Calculated properties

compound	space group	system	method	calculated minimum direct band gap [eV]
scandium silver selenide ScAgSe2	P-3m1	(10-10)-oriented surface, 10.0 Å thick film	HSE06	1.735